First-principles data

W2S3Te [#12], ultrathin sheet, 2 layers by rVV10 => valence band maximum below the vacuum level 4.41 eV
CuPdBiSe3 [#19], (0 0 1) surface plane, 13.3 Å film by HSE12 => valence band maximum below the vacuum level 5.81 eV
SrFeO2Cl [#12], (1 1 0) surface plane, 10.8 Å film by DFT (PBEsol) (remark: not the ground state) => valence band maximum below the vacuum level 3.95 eV
CuAsO4 [#109], (1 1 0) surface plane, 9.0 Å film by r2SCAN meta-GGA => valence band maximum below the vacuum level 7.81 eV
Cs2KCrBr6 [Fm-3m], (110) surface, 7.9 Å film by HSE12 => valence band maximum below the vacuum level 6.77 eV
InGa4AlSb6 [#8], (0 1 0) surface plane, 19.6 Å film by r2SCAN meta-GGA => valence band maximum below the vacuum level 4.75 eV
Y2PtAs2 [#186], (11-20) surface plane, 8.5 Å film by HSE06 hybrid DFT => valence band maximum below the vacuum level 3.99 eV
cadmium monosulfide [#160], (11-20) surface plane, 8.2 Å film by DFT-LDA => valence band maximum below the vacuum level 6.25 eV [experiment: CdS (P63mc): ionisation energy = 7.21 eV]
PbTe2 [#58], (0 0 1) surface plane, 11.8 Å film by HISS+SOC => valence band maximum below the vacuum level 4.64 eV
samarium oxide fluoride [#62], (0 1 0) surface plane, 3.7 Å film by DFT (PBEsol) => valence band maximum below the vacuum level 5.06 eV
TlTaF6 [#225], (0 0 1) surface plane, 9.4 Å film by r2SCAN meta-GGA => valence band maximum below the vacuum level 8.65 eV
Li2BrI [Cm], (010) surface, 4.3 Å film by r2SCAN meta-GGA => valence band maximum below the vacuum level 7.20 eV
TiTaO4 [#14], (0 1 0) surface plane, 9.4 Å film by r²SCAN+rVV10 => valence band maximum below the vacuum level 4.60 eV
Hg2SeTe [#122], (1 1 0) surface plane, 4.5 Å film by DFT-LDA => valence band maximum below the vacuum level 5.40 eV
Sr4SbBr5 [#12], (1 0 0) surface plane, 9.2 Å film by r2SCAN meta-GGA => valence band maximum below the vacuum level 3.74 eV
KGaSe2 [#15], (0 0 1) surface plane, 5.4 Å film by SCAN+rVV10 => valence band maximum below the vacuum level 5.44 eV
InGaPSb [#156], (11-20) surface plane, 4.2 Å film by r2SCAN meta-GGA => valence band maximum below the vacuum level 5.44 eV
silicon monophosphide [#160], ultrathin sheet, 4 layers by r²SCAN+D3(BJ) (remark: doubtful) => valence band maximum below the vacuum level 5.29 eV
AgBSe2 [#2], ultrathin sheet, 1 layer by r²SCAN+rVV10 => valence band maximum below the vacuum level 5.82 eV
MnPdO4, Cl substituting for O (next to 2 Mn and 1 Pd) in a sheet, 1 in 24 by r2SCAN meta-GGA (remark: not the ground state; doubtful) => valence band maximum below the vacuum level 6.44 eV
PtSiS [Pca21], (100) surface, 5.8 Å film by DFT (PBEsol) => valence band maximum below the vacuum level 5.85 eV
silicon diarsenide, neutral As-site vacancy (VAs) (site 3 of 4) in a sheet, 48-atom cell by r²SCAN+rVV10 => valence band maximum below the vacuum level 5.47 eV
NaLiSeO4 [#82], (1 0 0) surface plane, 10.5 Å film by HSEsol => valence band maximum below the vacuum level 8.71 eV
Sc2Sb2Se3Te3 [Cm], sheet, 1 layer by rVV10 (remark: doubtful) => valence band maximum below the vacuum level 5.00 eV